Simulation summary

| Formula | Symmetry | Theory | Energy of formation [eV/atom] | measured |
|---|---|---|---|---|
| Sn₂CuLi₅ | I-42d | r2SCAN meta-GGA | -0.37 | - |
| TaI2F7 | C2/c | rev-vdW-DF2 | -2.24 | - |
| Al₂CuSe₃Br₂ | P-3m1 | r2SCAN+rVV10 | -0.86 | - |
| La5Pb3C | P63/mcm | r2SCAN meta-GGA | -0.68 | - |
| Pb2PoTe | R-3m | r2SCAN+rVV10 | -0.41 | - |
| Ba₂P | R-3m | optB86b-vdW | -0.88 | - |
| Pd2InSn | Fm-3m | r2SCAN meta-GGA | -0.44 | - |
| Mg₃Li₃P₂N | I-4m2 | r2SCAN meta-GGA | -0.77 | - |
| CuS | F-43m | DFT (PBEsol) | -0.22 | CuS (P63/mmc): formation enthalpy -53.1 kJ/mol (298 K) |
| NbP3 | Pnma | r2SCAN meta-GGA | -0.46 | - |
| NaSbBr₂F₄ | P4₂/m | r2SCAN meta-GGA | -2.07 | - |
| Rb3CuTiS4 | C2 | DFT-LDA | -1.23 | - |
| ZnBaSb₂ | P4/nmm | r2SCAN+rVV10 | -0.75 | - |
| Au₃KTe₂ | P-3m1 | r2SCAN+rVV10 | -0.32 | - |
| Cd₄AsSe₂Cl | Pm | r2SCAN+rVV10 | -0.63 | - |
| CsBrCl₄ | P-1 | r2SCAN+rVV10 | -0.95 | - |